Within PBEsol on HSE06 geometries, the Si_Al-Zr_Al associate in α-aluminium oxide [#167] (charge +1, spin 1/2, about C1 symmetry, nucleus: Al with 6 O at 1.84 to 1.98 Å, 3.57 Å from the atom with the most spin) (remark: this charge is never the stable one) is found to have a net spin on the atom (in its Voronoi cell) of 0.003 electrons.
Within DFT-LDA, perovskite CaTiO3 with 1 Bi_Ca and 1 Na_Ca substitutions in 8 formula units (most stable configuration found, stress-free, Pm symmetry, pseudocubic setting (a ≤ b ≤ c)) (remark: not checked against measurements; the perovskite cell's tilts and polarity may come from its cation order; the cell is polar, so this may be a frozen ferroelectric's response; includes local shifts around the defects) is found to have an ionic polarization from formal charges of 8.9 μC/cm².